{"compound": "KScSTe", "space_group": "R3m", "method": "hybrid DFT (HSE06)", "calculated direct gap Eg,dir [eV]": 2.289}
{"compound": "In₂AlP₂As", "space_group": "P3m1", "method": "hybrid DFT (HSE06)", "calculated direct gap Eg,dir [eV]": 1.336}
{"compound": "CdZnSi₂O₆", "space_group": "R3", "system": "+1.5% biaxial strain in the (0001) plane", "method": "DFT-PBEsol", "calculated direct gap Eg,dir [eV]": 3.034}
{"compound": "TiSeTe", "system": "two-dimensional crystal", "method": "hybrid DFT (HSE06)", "calculated direct gap Eg,dir [eV]": 1.439}
{"compound": "SbBa3N", "space_group": "P63/mmc", "system": "on the lattice of LiBa3N", "method": "DFT (r2SCAN)", "calculated direct gap Eg,dir [eV]": 1.075}
{"compound": "LuYAl2O6", "space_group": "P4/mmm", "system": "at 20 GPa", "method": "DFT (r2SCAN)", "calculated direct gap Eg,dir [eV]": 4.275}
{"compound": "Al₂AsSb", "space_group": "P4̄m2", "system": "-2% biaxial strain in the (001) plane", "method": "hybrid DFT (HSE06)", "calculated direct gap Eg,dir [eV]": 1.404}
{"compound": "GeSiO₄", "space_group": "Cmmm", "system": "-2% biaxial strain in the (100) plane", "method": "HSE06@PBE", "calculated direct gap Eg,dir [eV]": 5.640}
{"compound": "W₃MoO₁₂", "space_group": "Pmm2", "system": "+2.4% uniaxial strain along [010]", "method": "DFT-PBE", "calculated direct gap Eg,dir [eV]": 0.339}
{"compound": "TiSi₂O₆", "space_group": "C222", "system": "+4.5% shear strain between [001] and [100]", "method": "DFT (LDA)", "calculated direct gap Eg,dir [eV]": 4.218}
{"compound": "Sn4S7Se", "space_group": "Pm", "system": "-3% uniaxial strain along [100]", "method": "HSE06@PBE", "calculated direct gap Eg,dir [eV]": 1.374}
{"compound": "1T-SnSSe", "system": "+0.5% biaxial strain in the (0001) plane", "method": "PBE0", "calculated direct gap Eg,dir [eV]": 2.467}
{"compound": "SiC", "space_group": "P3m1", "system": "-1.5% biaxial strain in the (10-10) plane", "method": "GFN1-xTB (tight binding)", "calculated direct gap Eg,dir [eV]": 2.892, "experiment": "unstrained SiC (3C, F-43m): smallest direct gap = 5.8 eV (X5v-X1c critical point transition, assigned with band calculation, reflectivity)"}
{"compound": "zinc-blende GaN", "space_group": "F-43m", "method": "r²SCAN+D3(BJ)", "calculated direct gap Eg,dir [eV]": 2.197, "experiment": "band gap = 3.3 eV (cubic)"}
{"compound": "CdZnTe₂", "space_group": "R3m", "method": "HSE06@PBE", "calculated direct gap Eg,dir [eV]": 1.705}
{"compound": "Na2LiClBr2", "space_group": "P3m1", "system": "-2% biaxial strain in the (0001) plane", "method": "GW (G0W0 from LDA)", "calculated direct gap Eg,dir [eV]": 6.558}
{"compound": "MoSSe", "space_group": "Cm", "system": "at 1 GPa", "method": "DFT (LDA)", "calculated direct gap Eg,dir [eV]": 1.188}
{"compound": "SiGe", "space_group": "R3̄m", "system": "+1% uniaxial strain along [0001]", "method": "HSE06@PBE", "calculated direct gap Eg,dir [eV]": 1.657}
{"compound": "Ba₂HfZrO₆", "space_group": "P4/mmm", "method": "DFT (LDA)", "calculated direct gap Eg,dir [eV]": 3.446}
{"compound": "W₂Mo₂STe₇", "space_group": "Pm", "system": "+1% uniaxial strain along [100]", "method": "HSE06@PBE", "calculated direct gap Eg,dir [eV]": 1.202}
{"compound": "TiSiO₄", "space_group": "C2/m", "system": "+3% uniaxial strain along [010], other dimensions held", "method": "DFT (r2SCAN)", "calculated direct gap Eg,dir [eV]": 3.143}
{"compound": "YNbO₄", "space_group": "I4̄m2", "system": "at 12 GPa", "method": "HSE06@PBE", "calculated direct gap Eg,dir [eV]": 4.419, "experiment": "YNbO4 (C2/c) at ambient pressure: band gap = 4.1 eV"}
{"compound": "Li₇SbO₆", "space_group": "R3", "system": "+2.4% shear strain between [1-100] and [11-20]", "method": "HSE06@PBE", "calculated direct gap Eg,dir [eV]": 5.562}
{"compound": "4H-ZnSe", "method": "DFT-PBE", "calculated direct gap Eg,dir [eV]": 1.158, "experiment": "ZnSe (F-43m): band gap = 2.7 eV (bulk)"}